Computed values

| Formula | Space group | Case | Method | Result |
|---|---|---|---|---|
| hexagonal Nb2WAlC2 | P63mc | neutral V_C (next to 3 Nb and 3 W), 48-atom cell | hybrid DFT (HSE06) | mean density of states in a window of roughly ±0.4 eV centred on EF 0.290 states/eV per atom |
| cubic Mg4Bi3 | I-43d | neutral Mg_Bi, 28-atom cell | optB86b-vdW | mean density of states in a window of roughly ±0.4 eV centred on EF 0.356 states/eV per atom |
| tetragonal ZrPdAg | P4/nmm | - | hybrid DFT (HSE06) | mean density of states in a window of roughly ±0.4 eV centred on EF 0.462 states/eV per atom |
| monoclinic YAg5Al7 | C2 | - | OFR2 | mean density of states in a window of roughly ±0.4 eV centred on EF 0.256 states/eV per atom |
| orthorhombic MoPt2Si3 | Pmc21 | - | DFT (LDA) | mean density of states in a window of roughly ±0.4 eV centred on EF 0.229 states/eV per atom |
| PuBi | Fm-3m | Y substituting for Pu, 1 in 16 | hybrid DFT (HSE06) | mean density of states in a window of roughly ±0.4 eV centred on EF 0.347 states/eV per atom; spin polarisation near the Fermi level 79.14 %; net magnetic moment of the simulation cell (spin only) 75.2 μB; maximum spin magnetic moment on a single atom 5.175 μB |
| trigonal RuNiCu | P3m1 | - | v2-sregTM | mean density of states in a window of roughly ±0.4 eV centred on EF 1.176 states/eV per atom |
| trigonal In6N3PAs2 | P3m1 | Zn_In (site 1 of 6), 1 in 18 | v2-sregTM | mean density of states in a window of roughly ±0.4 eV centred on EF 0.148 states/eV per atom |
| Ca2Ni3GaSi4 | C222 | Pd substituting for Ni (4-fold site), 1 in 9 | HSE12s | mean density of states in a window of roughly ±0.4 eV centred on EF 0.288 states/eV per atom |
| orthorhombic Sr2PdCu4Sb3 | C222 | As_Sb (4-fold site), 1 in 9 | hybrid DFT (HSE06) | mean density of states in a window of roughly ±0.4 eV centred on EF 0.235 states/eV per atom |
| monoclinic Zr2PtGeSi | C2/m | - | DFT (PBEsol) | mean density of states in a window of roughly ±0.4 eV centred on EF 0.468 states/eV per atom; Hill-averaged shear modulus GH 77.59 GPa; Hill Young's modulus EH 201.8 GPa; frequency of the highest optical mode at Γ in the computed cell 439.5 cm^-1; Poisson's ratio from the Hill-averaged bulk and shear moduli 0.300; longitudinal sound velocity vl (polycrystalline) 5.413 km/s |
| rhombohedral BaNiCu2 | R-3m | Zn_Cu, 1 in 16 | DFT (PBEsol) | mean density of states in a window of roughly ±0.4 eV centred on EF 0.629 states/eV per atom |